GaSb [F$\bar{4}$3m], Se_Sb at the (111) intrinsic stacking fault, in the q = +1 charge state
functional: PBEsol on r2SCAN geometries
remark: not checked against measurements
dopant segregation energy at the site closest to the fault plane, taken from the side of the polar fault with the lower dopant energy, negative values meaning segregation is favored: -0.010 eV

GaN [P63mc], As on N's site at the extrinsic stacking fault on (0001), charge 0
functional: HSE06 on r2SCAN geometries
remark: not checked against measurements
E$_{seg}$ at the site nearest the fault plane, negative for binding: -0.109 eV
ΔE$_{seg}$ (most favorable site near the fault, negative = segregation favored): -0.124 eV

AlIr [Pm$\bar{3}$m], Hf_Ir at the (110) APB, R = 1/2[1$\bar{1}$1], after in-plane sliding away from the ideal structure
functional: PBEsol on r2SCAN geometries
remark: not checked against measurements
E$_{seg}$ at the site nearest the fault plane, negative for binding: -1.665 eV

Mo [Im$\bar{3}$m], Ru substituting for Mo at the (112) coherent twin boundary
functional: PBEsol on r2SCAN geometries
remark: not checked against measurements
E$_{seg}$ at the site nearest the fault plane, negative for binding: -0.392 eV
ΔE$_{seg}$ (most favorable site near the fault, negative = segregation favored): -0.438 eV

Ta [Im$\bar{3}$m], Ca replacing Ta at the peak of the γ-surface path for a 1/2[1$\bar{1}$1] displacement on (110)
functional: RPBE on r2SCAN geometries
remark: not checked against measurements
E$_{seg}$ at the site nearest the fault plane, negative for binding: -0.539 eV

AlN [P6$_3$mc], Ca solute atom at an Al lattice site near the I1 SF on (0001), in the q = -1 charge state
functional: r2SCAN
remark: not checked against measurements
dopant segregation energy at the site closest to the fault plane, taken from the side of the polar fault with the lower dopant energy, negative values meaning segregation is favored: 0.137 eV
dopant segregation energy at the most favorable site near the fault, taken from the side of the polar fault with the lower dopant energy, negative values meaning segregation is favored: 0.008 eV

Ru_Al in RuAl(100) (Al termination, depth 2.8 Å)
functional: rev-vdW-DF2
remark: this method missed its lab check on pure metals; magnetic, but relaxed without spin; reference state: magnetic, but relaxed without spin
impurity segregation energy, E(this site) − E(same site type 5.8 Å deep): 0.04 eV

S substituting for one Si atom at a depth of 1.4 Å in Si-terminated RhSi(011) (MnP structure), S relaxes to an off-site position, axes chosen so that b < a < c
functional: BEEF-vdW on rescaled rev-vdW-DF2 geometries
remark: the same calculation in rev-vdW-DF2 missed its lab check on pure metals; reference state: run without spin, though it may be magnetic
impurity segregation energy, E(this site) − E(same site type 4.2 Å deep): -0.61 eV

B_Ti defect 1.8 Å beneath the Si-terminated (111) surface of C54-TiSi$_2$, lattice constants ordered a < b < c, boron displaced from the site upon relaxation
functional: rev-vdW-DF2
remark: this method missed its lab check on pure metals; the clean surface is partly reconstructed; a host atom moved far off its site; metastable, as the impurity lies lower away from the site; reference state: metastable, as the impurity lies lower away from the site
impurity segregation energy, E(this site) − E(same site type 4.7 Å deep): -0.76 eV

InAs [F$\bar{4}$3m], Ge_As at the (110) APB, after a lateral shift from the ideal structure, charge state -1
functional: HSE06 on r2SCAN geometries
remark: not checked against measurements; the reference site may not be converged
E$_{seg}$ at the site nearest the fault plane, negative for binding: -0.383 eV

GaP [F$\bar{4}$3m], interstitial sodium at a (110) antiphase domain boundary, after a lateral shift from the ideal structure, charge state +1
functional: HSE06 on r2SCAN geometries (VASP)
remark: not checked against measurements
E$_{seg}$ at the most favorable fault site, negative for attraction to the fault: -0.038 eV
ΔE$_{seg}$ (most favorable site near the fault, negative = segregation favored): -0.102 eV

W [Im$\bar{3}$m], Be replacing W at the peak of the γ-surface path for a 1/2[11$\bar{1}$] displacement on (112)
functional: r2SCAN
remark: not checked against measurements; the reference site may not be converged
E$_{seg}$ at the site nearest the fault plane, negative for binding: -1.034 eV

CdTe [F$\bar{4}$3m], Fe substituting for Cd at the (111) coherent twin boundary, rotational twin, charge state +1
functional: r2SCAN
remark: not checked against measurements
dopant segregation energy at the site closest to the fault plane, taken from the side of the polar fault with the lower dopant energy, negative values meaning segregation is favored: 0.004 eV

SiC [P6$_3$mc], substitutional B on the Si site at the (4,4) quadruple Shockley stacking fault on the (0001) plane, 4H polytype, Zhdanov notation read towards the Si face, charge state -1
functional: PBEsol on rescaled r2SCAN geometries (VASP)
remark: not checked against measurements; uncertain by about 0.01 eV from the potential step across the fault
segregation energy (on the site nearest the fault plane, negative if bound, from the bulk's hexagonal site, from the side of the polar fault on which the guest's energy is lower): 0.131 eV
segregation energy (on the lowest site near the fault, negative if bound, from the bulk's hexagonal site, from the side of the polar fault on which the guest's energy is lower): 0.109 eV

BN [F$\bar{4}$3m], Na interstitial at the (111) coherent twin boundary, rotational twin, charge state +1
functional: HSE06 on r2SCAN geometries
remark: not checked against measurements
minimum segregation energy over sites in the planar fault, for the side of the polar fault on which the defect has the lower energy, negative if bound to the fault: -1.950 eV

Ir [Fm$\bar{3}$m], Hf_Ir at the (111) intrinsic stacking fault
functional: RPBE on r2SCAN geometries
remark: not checked against measurements
E$_{seg}$ at the site nearest the fault plane, negative for binding: -0.329 eV